Compound	Space group	Case	Functional	Remark	Result
HAlO2	Pa-3	F substituting for O, 1 in 16	r2SCAN meta-GGA	-	energy of substitution 3.22 eV
AuNa$_{2}$	I4/mcm, #140	W$_\text{Na}$ defect, substitution level 1/16	MACE-MPA-0 (machine-learned potential)	-	energy of substitution 4.36 eV
Ni$_{2}$FeMn (100)	I-4m2, #119	3.6 Å slab	DFT (PBE)	-	mean density of states in a window of roughly ±0.2 eV centred on E$_{F}$ 1.068 states/eV per atom; largest on-site spin moment 3.893 μB
zinc-blende ZnO (110)	-	11.3 Å slab	WC	doubtful: it includes the strain energy of another functional's geometry	specific surface energy 1.02 J/m2
PtPd$_{3}$Te$_{4}$ (10-10)	P-3m1, #164	10.8 Å slab	DFT-LDA	doubtful	mean density of states in a window of roughly ±0.2 eV centred on E$_{F}$ 0.505 states/eV per atom
PdCs$_{2}$I$_{6}$	I4/mmm, #139	-	DFT (PBE)	-	volume 44.2 Å³ per atom
Sn3Ge6Si	Cm	neutral Sn vacancy (site 3 of 3), 30-atom cell, from the pure elements	vdW-DF-cx	doubtful: it includes the strain energy of another functional's geometry	defect formation energy 1.88 eV
2H-WTe2	P63/mmc	neutral W-on-Te antisite, under +2.4% of biaxial strain in the (0001) plane, 24-atom cell, W-rich	DFT (PBE)	doubtful: it includes the strain energy of another functional's geometry	defect formation energy 4.35 eV
Pt$_{2}$Mo (010)	Immm, #71	5.9 Å slab	EAM (force field)	-	specific surface energy 2.16 J/m2
TiTa$_{2}$C$_{3}$	Immm, #71	-	DFT (PBEsol)	-	volume 10.6 Å³ per atom
PtPdGe	Pm, #6	-	MACE-MPA-0 (machine-learned potential)	-	compression modulus 174 GPa
Ag$_{3}$Ca$_{3}$PSb$_{2}$	P-6, #174	-	AM05	-	calculated energy band gap 0.00 eV